Simulation summary

optB88-vdW//rev-vdW-DF2 gives the reaction Mo(acac)3(g) + 15/2 CH3CH(CH3)OH(g) → Mo(s) + 15/2 CH3C(CH3)O(g) + 2 CH3CHO(g) + 4 CO(g) + 7 CH4(g) (acac: acetylacetonate) (remark: this method missed its lab check, putting depositions too far uphill) an electronic energy change of the reaction, ΔE of 5.84 eV, a free energy change of the reaction at 200 °C, 1 bar of each gas of -4.86 eV, a free energy change of the reaction at 300 °C, 1 bar of each gas of -6.81 eV and a free energy change of the reaction at 400 °C, 1 bar of each gas of -8.75 eV.

optB88-vdW//rev-vdW-DF2 predicts that the reaction Ru(chd)(CO)3(g) → Ru(s) + C6H6(g) + 3 CO(g) + H2(g) (chd: 1,3-cyclohexadiene) (remark: this method missed its lab check, putting depositions too far uphill) has an electronic energy change of the reaction, ΔE of 2.48 eV, a free energy change of the reaction at 200 °C, 1 bar of each gas of -0.57 eV, a free energy change of the reaction at 300 °C, 1 bar of each gas of -1.12 eV and a free energy change of the reaction at 400 °C, 1 bar of each gas of -1.66 eV.

r²SCAN+rVV10//rev-vdW-DF2 predicts that the reaction Rh(C2H4)2(acac)(g) + 2 (CH3)3CNH2(g) → Rh(s) + 2 CH2CNH(g) + 2 CH2CO(g) + 9/2 C2H6(g) (acac: acetylacetonate) (remark: this method missed its lab check, putting depositions too far uphill) has an electronic energy change of the reaction, ΔE of 4.74 eV, a free energy change of the reaction at 200 °C, 1 bar of each gas of -0.17 eV, a free energy change of the reaction at 300 °C, 1 bar of each gas of -1.07 eV and a free energy change of the reaction at 400 °C, 1 bar of each gas of -1.95 eV.